DFT results

At the r2SCAN+rVV10 level, CaIBr (Pnma) shows a ρ_calc of 3.64 g/cm^3, a formation energy ΔEcp relative to the most competing phases of 23 meV atom⁻¹ and a cohesive energy of 3.77 eV/atom. At the r2SCAN+rVV10 level, defect chalcopyrite Ga2HgTe4 shows a ρ_calc of 6.34 g/cm^3, a formation energy ΔEcp relative to the most competing phases of -20 meV atom⁻¹ and a cohesive energy of 2.75 eV/atom. In the lab, it shows a density of 6.42 g/cm³ (direct experimental density, not x-ray). According to r2SCAN+rVV10, rhombohedral ScTlS2 (R-3m, no. 166) has a ρ_calc of 5.69 g/cm^3, a formation energy ΔEcp relative to the most competing phases of -27 meV atom⁻¹ and a cohesive energy of 4.78 eV/atom. At the r2SCAN level, Li2BeC (P3m1) shows a ρ_calc of 1.41 g/cm^3 and a formation energy ΔEcp relative to the most competing phases of 277 meV atom⁻¹. According to r2SCAN+rVV10, NaHgSb (P63/mmc) has a ρ_calc of 6.77 g/cm^3, a formation energy ΔEcp relative to the most competing phases of 57 meV atom⁻¹, a cohesive energy of 1.84 eV/atom and a D(EF) of 0.038 per eV per atom. According to r2SCAN+rVV10, orthorhombic HgCa2As2 (Cmc2_1, no. 36) has a ρ_calc of 5.74 g/cm^3, a formation energy ΔEcp relative to the most competing phases of 0 meV atom⁻¹ and a cohesive energy of 3.29 eV/atom. At the r2SCAN level, LiSr2Ge6 (Amm2) shows a ρ_calc of 5.08 g/cm^3, a formation energy ΔEcp relative to the most competing phases of 174 meV atom⁻¹, a cohesive energy of 3.45 eV/atom and a D(EF) of 0.36 per eV per atom. At the r2SCAN level, orthorhombic PdMg4Ca (Pmma, no. 51) shows a ρ_calc of 2.87 g/cm^3, a formation energy ΔEcp relative to the most competing phases of 11 meV atom⁻¹, a cohesive energy of 2.50 eV/atom and a D(EF) of 0.48 per eV per atom. According to r2SCAN, Sr2MgWN4 (I-4) has a ρ_calc of 5.68 g/cm^3 and a cohesive energy of 5.13 eV/atom. At the r2SCAN level, trigonal NbTaS4 (P-3m1, no. 164) shows a ρ_calc of 5.46 g/cm^3, a formation energy ΔEcp relative to the most competing phases of 37 meV atom⁻¹, a cohesive energy of 5.54 eV/atom and a D(EF) of 0.59 per eV per atom. At the r2SCAN+rVV10 level, B1 BaS shows a ρ_calc of 4.31 g/cm^3, a formation energy ΔEcp relative to the most competing phases of -327 meV atom⁻¹ and a cohesive energy of 5.10 eV/atom. Experiment gives BaS (Fm-3m) a density of 4.3 g/cm³ (cubic, 293 K) and a cohesive energy of 918 kJ/mol (heats of formation). At the r2SCAN level, cubic TlPdSr2 (Fm-3m, no. 225) shows a ρ_calc of 6.85 g/cm^3, a formation energy ΔEcp relative to the most competing phases of 149 meV atom⁻¹, a cohesive energy of 2.86 eV/atom and a D(EF) of 0.76 per eV per atom. According to r2SCAN, tetragonal HgRa4 (I4/m, no. 87) has a ρ_calc of 6.31 g/cm^3, a cohesive energy of 1.45 eV/atom and a D(EF) of 1.333 per eV per atom. At the r2SCAN+rVV10 level, TlOBr (C2/m) shows a ρ_calc of 7.92 g/cm^3, a formation energy ΔEcp relative to the most competing phases of 21 meV atom⁻¹ and a cohesive energy of 2.94 eV/atom. At the r2SCAN+rVV10 level, trigonal PdCs2C2 (P-3m1, no. 164) shows a ρ_calc of 4.59 g/cm^3, a formation energy ΔEcp relative to the most competing phases of -9 meV atom⁻¹ and a cohesive energy of 4.33 eV/atom. According to r2SCAN+rVV10, orthorhombic HfScTe4I (Pmm2, no. 25) has a ρ_calc of 6.04 g/cm^3, a formation energy ΔEcp relative to the most competing phases of 72 meV atom⁻¹, a cohesive energy of 4.16 eV/atom and a D(EF) of 0.17 per eV per atom.